DFT results

formula & symmetry & system & theory & calculated Eg [eV] \\
\hline
RbSeO2F & P21/m & +1.6% biaxial strain in the (001) plane & r2SCAN+rVV10 & 4.16 \\